DFT results

AuIrBa<sub>2</sub> (space group P2<sub>1</sub>/m) / DFT-r2SCAN / modulus of rigidity: 15.8 GPa / Young's modulus: 41.6 GPa / Poisson's ratio: 0.32 / density: 8.46 g/cm³ / bulk modulus (K): 35.1 GPa / A^U: 0.96
VTaSi (space group P-62m) / DFT-r2SCAN / colour parameter L*: 81 / a* coordinate in CIELAB color space: 0.00 / CIELAB yellow-blue coordinate b*: 4 / chroma C*: 4
Zn<sub>2</sub>BiLi<sub>3</sub>O<sub>6</sub> (space group C2/m) / r2SCAN shifted to the HSE06 gap / direct absorption onset at α = 1 μm⁻¹: 3.90 eV / computed E<sub>onset</sub> − E<sub>g</sub>: 0.80 eV / direct absorption onset at α = 10 μm⁻¹: 4.19 eV / α<sub>dir</sub>(589 nm): 0.00 per μm / ideal solar conversion efficiency of a 0.5 micron thick PV cell without phonon-assisted absorption: 0.5 %
YRh2GeSi (space group I4mm) / DFT-r2SCAN / Y 4d projected DOS at the Fermi level (states/eV per Y atom): 0.71 / Rh 4d projected DOS at the Fermi level (states/eV per Rh atom): 0.45 / Ge 4s projected DOS at the Fermi level (states/eV per Ge atom): 0.021 / Ge 4p projected DOS at the Fermi level (states/eV per Ge atom): 0.30 / Si 3p projected DOS at the Fermi level (states/eV per Si atom): 0.22
Re2SCl12 (space group P21/m) / r2SCAN+rVV10 / b-axis hole mass m<sub>h</sub>,b: 28 m_e / hole mass along the a-axis: 46 m_e
FePt5Ag2 (space group I4/mmm) / DFT-r2SCAN / Fermi-level density of states g(E<sub>F</sub>) in the presence of SOC: 0.53 per eV per atom
Sn<sub>2</sub>Ga<sub>3</sub>PdCa<sub>3</sub> (space group P-62m), recoil-free γ-ray resonance absorption by tin-119 / DFT-r2SCAN / δ(Sn) relative to CaSnO<sub>3</sub> or SnO<sub>2</sub>: 2.02 mm/s / QS(Sn): 2.12 mm/s / main component V<sub>zz</sub> of the EFG tensor at Sn: -25.5 ×10²¹ V/m² / EFG asymmetry parameter η at the Sn site: 0.00
Pt<sub>5</sub>FeSb (space group P4/mmm) / DFT-r2SCAN / maximum spin moment within an atomic sphere: 3.62 Bohr magnetons
GaInAuCa (space group C2/m) / DFT-r2SCAN / reflectance trough wavelength: 540 nm / reflectance at the dip minimum: 56 %
La4Mg3In (space group R-3m) / DFT-r2SCAN / number of electrons in occupied 5d states per La atom: 2.6 / band center ε_5d − E<sub>F</sub> of occupied La states: -1.19 eV / number of electrons in occupied 4f states per La atom: 0.1 / band center ε_4f − E<sub>F</sub> of occupied La states: -0.71 eV / number of electrons in occupied 5s states per In atom: 1.2 / band center ε_5s − E<sub>F</sub> of occupied In states: -5.34 eV
trigonal Na<sub>4</sub>UO<sub>11</sub>C<sub>3</sub> / DFT-r2SCAN / number of electrons in occupied 6d states per U atom: 1.7 / mean energy of the filled uranium 6d states measured from the valence band edge: -3.53 eV / number of electrons in occupied 5f states per U atom: 2.5 / mean energy of the filled uranium 5f states measured from the valence band edge: -1.63 eV / number of electrons in occupied 2p states per C atom: 1.4 / mean energy of the filled carbon 2p states measured from the valence band edge: -5.35 eV
CuScSnS3 (space group Pnma) / DFT-r2SCAN / energy above the hull (EAH): 52 meV/atom / E<sub>coh</sub> per atom: 4.45 eV per atom / density: 4.55 g/cm³ / E<sub>form</sub> (SOC): -1.101 eV per atom
Pt<sub>2</sub>PdFe<sub>3</sub> (space group Imma) / DFT-r2SCAN / elastic modulus c<sub>44</sub>: 102 GPa / elastic modulus c<sub>55</sub>: 135 GPa / elastic modulus c<sub>66</sub>: 99.5 GPa
CsAgBr6 (space group P-1) / r2SCAN+rVV10 / electron density-of-states effective mass: 1.2 m_e / effective density of states in the conduction band at room temperature: 3.5e+19 cm^-3 / gap to the next-higher conduction band: 2.06 eV / hole effective mass m<sub>h</sub>*: 2.2 m_e / hole DOS effective mass: 4.5 m_e / effective density of states in the valence band at room temperature: 2.4e+20 cm^-3
CuGeO3 (space group R-3) / DFT-r2SCAN / main component V<sub>zz</sub> of the EFG tensor at Cu: -7.15 ×10²¹ V/m² / EFG asymmetry parameter η at the Cu site: 0.05 / modulus of the copper nuclear quadrupole coupling e²Qq/h: 38.0 MHz / Cu NQR frequency ν<sub>NQR</sub> (highest line): 19.0 MHz / main component V<sub>zz</sub> of the EFG tensor at Ge: 2.66 ×10²¹ V/m² / EFG asymmetry parameter η at the Ge site: 0.97
TbCsTe<sub>4</sub> (space group P4/nbm) / r2SCAN+rVV10 shifted to the HSE06 gap (remark: 4f levels left out) / computed E<sub>onset</sub> − E<sub>g</sub>: 1.24 eV / direct absorption onset at α = 10 μm⁻¹: 2.02 eV / α<sub>dir</sub>(589 nm): 11 per μm / ideal solar conversion efficiency of a 0.5 micron thick PV cell without phonon-assisted absorption: 5.8 %